MnNi3Sc2Ge4 in P-4m2, no. 115
functional: MACE-MPA-0 (machine-learned potential)
lowest optical phonon at the zone centre (negative if imaginary): 62.88 cm⁻¹

Cd2SnGeBi4 in Ama2, no. 40
functional: MACE-MPA-0 (machine-learned potential)
lowest optical phonon at the zone centre (negative if imaginary): 12.83 cm⁻¹

Bi3Zn2Mg2Na in R-3m, no. 166
functional: PET-MAD-S 1.6 (machine-learned potential)
lowest optical phonon at the zone centre (negative if imaginary): 30.28 cm⁻¹

Pt2YGe2 in P4/nmm, no. 129, at a pressure of 9 GPa
functional: CHGNet 0.3.0 (machine-learned potential)
lowest optical phonon at the zone centre (negative if imaginary): 25.24 cm⁻¹

Ga3In2P4Sb in R3m, no. 160
functional: BEEF-vdW
lowest optical phonon at the zone centre (negative if imaginary): 25.44 cm⁻¹

AsCl5 in P63/mmc, no. 194
functional: rev-vdW-DF2
lowest optical phonon at the zone centre (negative if imaginary): -25.30 cm⁻¹

Ga2BiO5 in C2/c
functional: MACE-MPA-0 (machine-learned potential)
lowest optical phonon at the zone centre (negative if imaginary): -114.9 cm⁻¹

CuZr in Pm-3m, +1.5% uniaxial strain along [111]
functional: MACE-MPA-0 (machine-learned potential)
lowest optical phonon at the zone centre (negative if imaginary): 121.4 cm⁻¹

Tl2ScYSe4 in P2/m, no. 10
functional: GGA-PBEsol
lowest optical phonon at the zone centre (negative if imaginary): 33.51 cm⁻¹

V10Si6C in P-31m, no. 162
functional: PET-MAD-S 1.6 (machine-learned potential)
lowest optical phonon at the zone centre (negative if imaginary): 153.5 cm⁻¹

ordered Mo0.5W2.5Ta in Pm, no. 6
functional: EAM (force field)
lowest optical phonon at the zone centre (negative if imaginary): 105.8 cm⁻¹

RbBaP in F-43m
functional: GGA-PBEsol
lowest optical phonon at the zone centre (negative if imaginary): 86.81 cm⁻¹
onset of strong absorption (10 per μm): 1.914 eV
reflectance at 589 nm: 33.53 %
refractive index at 589 nm: 3.535
extinction coefficient at 589 nm: 0.841
refractive index at 193 nm: 1.144